Computed values

Formula, Method, Remark, "Energy change for attachment to the step from the lower terrace, relative to the terrace site [eV]"
lone copper adatom at a B step on Cu(111) whose edge has cobalt in every second site, r2SCAN+rVV10, the added element's arrangement is assumed, -0.734